Computed values

1. orthorhombic potassium strontium orthophosphate (KSrPO4) (Pnma): DFT-r2SCAN B/G 2.09, longitudinal elastic wave velocity (vl) 5.52 km s⁻¹, speed of sound (transverse waves) 2.98 km s⁻¹, average acoustic velocity 3.33 km s⁻¹, Debye temperature (ΘD) 411 K, minimum phonon thermal conductivity 1.1 W/(m·K)
2. monoclinic SrAu4Ge2 (C2/m): DFT-r2SCAN (remark: metallic, and in good metals electrons carry most of the heat) B/G 3.65, longitudinal elastic wave velocity (vl) 3.08 km s⁻¹, speed of sound (transverse waves) 1.38 km s⁻¹, average acoustic velocity 1.56 km s⁻¹, Debye temperature (ΘD) 167 K, minimum phonon thermal conductivity 0.42 W/(m·K)
3. orthorhombic Mo2O3F (Cmcm): r2SCAN+U (remark: metallic, and in good metals electrons carry most of the heat) B/G 2.84, longitudinal elastic wave velocity (vl) 6.99 km s⁻¹, speed of sound (transverse waves) 3.42 km s⁻¹, average acoustic velocity 3.84 km s⁻¹, Debye temperature (ΘD) 496 K, minimum phonon thermal conductivity 1.4 W/(m·K)
4. melanothallite (Cu2OCl2): DFT-r2SCAN B/G 3.02, longitudinal elastic wave velocity (vl) 3.83 km s⁻¹, speed of sound (transverse waves) 1.83 km s⁻¹, average acoustic velocity 2.06 km s⁻¹, Debye temperature (ΘD) 236 K, minimum phonon thermal conductivity 0.62 W/(m·K)
5. cubic Ba2LaVO6 (Fm-3m): DFT-r2SCAN B/G 2.68, longitudinal elastic wave velocity (vl) 5.80 km s⁻¹, speed of sound (transverse waves) 2.90 km s⁻¹, average acoustic velocity 3.25 km s⁻¹, Debye temperature (ΘD) 390 K, minimum phonon thermal conductivity 1.1 W/(m·K)
6. tetragonal YMn4Ga8 (I4/mmm): DFT-r2SCAN (remark: metallic, and in good metals electrons carry most of the heat) B/G 1.72, longitudinal elastic wave velocity (vl) 4.46 km s⁻¹, speed of sound (transverse waves) 2.55 km s⁻¹, average acoustic velocity 2.83 km s⁻¹, Debye temperature (ΘD) 335 K, minimum phonon thermal conductivity 0.84 W/(m·K)
7. tetragonal Ca3MgAu4 (P4/mmm): DFT-r2SCAN (remark: metallic, and in good metals electrons carry most of the heat) B/G 2.69, longitudinal elastic wave velocity (vl) 3.24 km s⁻¹, speed of sound (transverse waves) 1.62 km s⁻¹, average acoustic velocity 1.81 km s⁻¹, Debye temperature (ΘD) 193 K, minimum phonon thermal conductivity 0.46 W/(m·K)
8. triclinic Mn3Fe2Sn(PO4)6 (P1): r2SCAN+U B/G 2.52, longitudinal elastic wave velocity (vl) 7.56 km s⁻¹, speed of sound (transverse waves) 3.85 km s⁻¹, average acoustic velocity 4.31 km s⁻¹, Debye temperature (ΘD) 559 K, minimum phonon thermal conductivity 1.6 W/(m·K)
9. Ba4Bi2N (I4/mmm): r2SCAN+rVV10 (remark: metallic, and in good metals electrons carry most of the heat) B/G 2.09, longitudinal elastic wave velocity (vl) 3.04 km s⁻¹, speed of sound (transverse waves) 1.65 km s⁻¹, average acoustic velocity 1.84 km s⁻¹, Debye temperature (ΘD) 164 K, minimum phonon thermal conductivity 0.32 W/(m·K)
10. orthorhombic Sc6Ru5Cu (Immm): DFT-r2SCAN (remark: metallic, and in good metals electrons carry most of the heat) B/G 2.39, longitudinal elastic wave velocity (vl) 5.56 km s⁻¹, speed of sound (transverse waves) 2.88 km s⁻¹, average acoustic velocity 3.23 km s⁻¹, Debye temperature (ΘD) 378 K, minimum phonon thermal conductivity 0.98 W/(m·K)
11. FeGeO3 clinopyroxene (C2/c): r2SCAN+U B/G 2.37, longitudinal elastic wave velocity (vl) 6.19 km s⁻¹, speed of sound (transverse waves) 3.22 km s⁻¹, average acoustic velocity 3.60 km s⁻¹, Debye temperature (ΘD) 475 K, minimum phonon thermal conductivity 1.4 W/(m·K)
12. orthorhombic HfWGa (Pmmn): DFT-r2SCAN (remark: metallic, and in good metals electrons carry most of the heat) B/G 2.47, longitudinal elastic wave velocity (vl) 4.52 km s⁻¹, speed of sound (transverse waves) 2.32 km s⁻¹, average acoustic velocity 2.60 km s⁻¹, Debye temperature (ΘD) 298 K, minimum phonon thermal conductivity 0.76 W/(m·K)
13. orthorhombic CrCo2Ni6 (Fmmm): DFT-r2SCAN (remark: metallic, and in good metals electrons carry most of the heat) B/G 1.86, longitudinal elastic wave velocity (vl) 6.18 km s⁻¹, speed of sound (transverse waves) 3.46 km s⁻¹, average acoustic velocity 3.85 km s⁻¹, Debye temperature (ΘD) 519 K, minimum phonon thermal conductivity 1.5 W/(m·K)
14. trigonal KTlF4 (P3_1): DFT-r2SCAN B/G 2.57, longitudinal elastic wave velocity (vl) 3.89 km s⁻¹, speed of sound (transverse waves) 1.97 km s⁻¹, average acoustic velocity 2.21 km s⁻¹, Debye temperature (ΘD) 261 K, minimum phonon thermal conductivity 0.69 W/(m·K)
15. monoclinic Ta2Ni7 (C2/m): DFT-r2SCAN (remark: metallic, and in good metals electrons carry most of the heat) B/G 2.58, longitudinal elastic wave velocity (vl) 5.60 km s⁻¹, speed of sound (transverse waves) 2.83 km s⁻¹, average acoustic velocity 3.17 km s⁻¹, Debye temperature (ΘD) 415 K, minimum phonon thermal conductivity 1.2 W/(m·K)
16. SrLa2ZrO6 (R3): DFT-r2SCAN B/G 2.28, longitudinal elastic wave velocity (vl) 5.52 km s⁻¹, speed of sound (transverse waves) 2.90 km s⁻¹, average acoustic velocity 3.25 km s⁻¹, Debye temperature (ΘD) 383 K, minimum phonon thermal conductivity 0.99 W/(m·K)
17. ScNiIrSi2 (I-4m2): DFT-r2SCAN (remark: metallic, and in good metals electrons carry most of the heat) B/G 2.19, longitudinal elastic wave velocity (vl) 5.86 km s⁻¹, speed of sound (transverse waves) 3.12 km s⁻¹, average acoustic velocity 3.49 km s⁻¹, Debye temperature (ΘD) 424 K, minimum phonon thermal conductivity 1.1 W/(m·K)
18. triclinic ferrous dithionate (FeS2O6) (P-1): r2SCAN+U B/G 1.77, longitudinal elastic wave velocity (vl) 4.65 km s⁻¹, speed of sound (transverse waves) 2.64 km s⁻¹, average acoustic velocity 2.93 km s⁻¹, Debye temperature (ΘD) 359 K, minimum phonon thermal conductivity 0.93 W/(m·K)
19. Nb2V3P2 (C2/m): DFT-r2SCAN (remark: metallic, and in good metals electrons carry most of the heat) B/G 2.24, longitudinal elastic wave velocity (vl) 7.13 km s⁻¹, speed of sound (transverse waves) 3.77 km s⁻¹, average acoustic velocity 4.22 km s⁻¹, Debye temperature (ΘD) 520 K, minimum phonon thermal conductivity 1.4 W/(m·K)
20. CrIrF6 (R-3): r2SCAN+U B/G 1.52, longitudinal elastic wave velocity (vl) 4.05 km s⁻¹, speed of sound (transverse waves) 2.40 km s⁻¹, average acoustic velocity 2.66 km s⁻¹, Debye temperature (ΘD) 347 K, minimum phonon thermal conductivity 0.95 W/(m·K)
21. α-sodium metathioantimonite: DFT-r2SCAN B/G 1.66, longitudinal elastic wave velocity (vl) 3.66 km s⁻¹, speed of sound (transverse waves) 2.12 km s⁻¹, average acoustic velocity 2.35 km s⁻¹, Debye temperature (ΘD) 241 K, minimum phonon thermal conductivity 0.52 W/(m·K)
22. cubic MgNbRuIn (F-43m): DFT-r2SCAN B/G 3.05, longitudinal elastic wave velocity (vl) 5.17 km s⁻¹, speed of sound (transverse waves) 2.47 km s⁻¹, average acoustic velocity 2.77 km s⁻¹, Debye temperature (ΘD) 322 K, minimum phonon thermal conductivity 0.86 W/(m·K)
23. trigonal Ca3Au2Zn2As4 (P-3m1): DFT-r2SCAN (remark: metallic, and in good metals electrons carry most of the heat) B/G 1.93, longitudinal elastic wave velocity (vl) 4.19 km s⁻¹, speed of sound (transverse waves) 2.32 km s⁻¹, average acoustic velocity 2.58 km s⁻¹, Debye temperature (ΘD) 275 K, minimum phonon thermal conductivity 0.63 W/(m·K)
24. orthorhombic BaSb2Te4 (Cmcm): r2SCAN+rVV10 B/G 2.51, longitudinal elastic wave velocity (vl) 3.25 km s⁻¹, speed of sound (transverse waves) 1.66 km s⁻¹, average acoustic velocity 1.86 km s⁻¹, Debye temperature (ΘD) 168 K, minimum phonon thermal conductivity 0.34 W/(m·K)